Simulation summary

CdSn4S5 (space group I4/mmm, No. 139) (+0.75% biaxial strain in the (001) plane) was studied in vdW-DF-C09, where its ΔE vs. the undeformed cell equals 1.183 meV/atom and its mean in-plane stress σ∥ (positive = tensile) equals 1.069 GPa.
Li2BiNbO6 (space group R-3, No. 148) (+1% biaxial strain in the (0001) plane) was studied in PET-MAD-S 1.6 (machine-learned potential), where its ΔE vs. the undeformed cell equals 1.252 meV/atom and its mean in-plane stress σ∥ (positive = tensile) equals 1.771 GPa.
Within DFT (r2SCAN), Pt4GeSi3 (space group Pmc21, No. 26) (+2% uniaxial strain along [010], other dimensions held) is found to have a ΔE vs. the undeformed cell of 4.957 meV/atom and a uniaxial stress (+ tensile, − compressive) of 5.242 GPa.
Within rigid-ion Morse (force field), Ba3ZrTi2O9 (space group Cmm2, No. 35) (+1.6% biaxial strain in the (100) plane) (remark: doubtful) is found to have a ΔE vs. the undeformed cell of 7.171 meV/atom and a mean in-plane stress σ∥ (positive = tensile) of 5.205 GPa.
Within DFT (PBEsol), LiBO2 (lithium metaborate) (space group P21/c, No. 14) (-1.5% uniaxial strain along [001]) is found to have a ΔE vs. the undeformed cell of 0.510 meV/atom and a uniaxial stress (+ tensile, − compressive) of -0.616 GPa.
Within PBE+D3(BJ), low quartz (silicon(IV) oxide) (-1% biaxial strain in the (0001) plane) is found to have a ΔE vs. the undeformed cell of 0.848 meV/atom and a mean in-plane stress σ∥ (positive = tensile) of -0.941 GPa.
Within DFT (PBE), SnSiO4 (space group C2, No. 5) (-2.4% biaxial strain in the (010) plane) is found to have a ΔE vs. the undeformed cell of 4.553 meV/atom and a mean in-plane stress σ∥ (positive = tensile) of -1.378 GPa.
Within DFT (PBEsol), Ba8As4OH2 (space group I4/mmm, No. 139) (+1% uniaxial strain along [001]) is found to have a ΔE vs. the undeformed cell of 0.682 meV/atom and a uniaxial stress (+ tensile, − compressive) of 0.729 GPa.
CuMnSb (space group I-4m2, No. 119) (+1% uniaxial strain along [110]) was studied in SevenNet-0 (machine-learned potential) (remark: doubtful), where its ΔE vs. the undeformed cell equals 0.272 meV/atom and its uniaxial stress (+ tensile, − compressive) equals 0.469 GPa.
MoCrSi2 (space group P21, No. 4) (+0.8% biaxial strain in the (100) plane) was studied in CHGNet 0.3.0 (machine-learned potential), where its ΔE vs. the undeformed cell equals 0.701 meV/atom and its mean in-plane stress σ∥ (positive = tensile) equals 1.027 GPa.
La2O3 (lanthanum sesquioxide) (space group P6/mmm, No. 191) (-1% biaxial strain in the (0001) plane) was studied in MACE-MPA-0 (machine-learned potential), where its ΔE vs. the undeformed cell equals 2.406 meV/atom and its mean in-plane stress σ∥ (positive = tensile) equals -1.701 GPa.
Within PBE+D3(BJ), epsilon-indium(II) selenide (-3% biaxial strain in the (0001) plane) is found to have a ΔE vs. the undeformed cell of 14.52 meV/atom and a mean in-plane stress σ∥ (positive = tensile) of -2.606 GPa.
Ti7V (space group P-6m2, No. 187) (+1% biaxial strain in the (0001) plane) was studied in MACE-MPA-0 (machine-learned potential), where its ΔE vs. the undeformed cell equals 2.267 meV/atom and its mean in-plane stress σ∥ (positive = tensile) equals 2.172 GPa.
LiSbO3 (space group R-3) (-4.5% biaxial strain in the (11-20) plane, other dimensions held) was studied in DFT (PBE), where its ΔE vs. the undeformed cell equals 28.37 meV/atom and its mean in-plane stress σ∥ (positive = tensile) equals -9.114 GPa.
Within rev-vdW-DF2, ZnPbO2 (space group P4mm, No. 99) (+2% uniaxial strain along [100]) is found to have a ΔE vs. the undeformed cell of 0.146 meV/atom and a uniaxial stress (+ tensile, − compressive) of 0.156 GPa.
CdHg3STe3 (space group Pmm2, No. 25) (+2.25% uniaxial strain along [100], other dimensions held) was studied in DFT (PBE), where its ΔE vs. the undeformed cell equals 2.886 meV/atom and its uniaxial stress (+ tensile, − compressive) equals 1.228 GPa.
ScAl2N3 (space group P63mc, No. 186) (+3.38% shear strain between [1-100] and [11-20]) was studied in DFT (r2SCAN), where its ΔE vs. the undeformed cell equals 4.081 meV/atom and its shear stress τ equals 3.309 GPa.
Ti3VC2N2 (space group R3m, No. 160) (-4.5% biaxial strain in the (0001) plane) was studied in PET-MAD-S 1.6 (machine-learned potential), where its ΔE vs. the undeformed cell equals 63.26 meV/atom and its mean in-plane stress σ∥ (positive = tensile) equals -25.00 GPa.
Na6LiAgS4 (space group C2/m, No. 12) (+2% biaxial strain in the (010) plane) was studied in PET-OMat-S (machine-learned potential), where its ΔE vs. the undeformed cell equals 3.168 meV/atom and its mean in-plane stress σ∥ (positive = tensile) equals 1.059 GPa.
Within SevenNet-l3i5 (machine-learned potential), Al3PAsSb (space group Cm) (+3% biaxial strain in the (001) plane) is found to have a ΔE vs. the undeformed cell of 13.37 meV/atom and a mean in-plane stress σ∥ (positive = tensile) of 2.836 GPa.
cubic scandium(III) nitride (+2.25% shear strain between [001] and [110]) was studied in LAK, where its ΔE vs. the undeformed cell equals 3.274 meV/atom and its shear stress τ equals 4.007 GPa.
BaCaHf2O6 (space group Pm, No. 6) (+2.25% uniaxial strain along [010]) was studied in PET-MAD-S 1.6 (machine-learned potential), where its ΔE vs. the undeformed cell equals 4.909 meV/atom and its uniaxial stress (+ tensile, − compressive) equals 5.018 GPa.
Sc3InN4 (space group R-3m, No. 166) (+0.75% uniaxial strain along [1-100]) was studied in DFT (PBE), where its ΔE vs. the undeformed cell equals 0.640 meV/atom and its uniaxial stress (+ tensile, − compressive) equals 2.458 GPa.
ZrTi3O8 (space group P1, No. 1) (-1% biaxial strain in the (001) plane) was studied in DFT (PBE), where its ΔE vs. the undeformed cell equals 1.695 meV/atom and its mean in-plane stress σ∥ (positive = tensile) equals -2.014 GPa.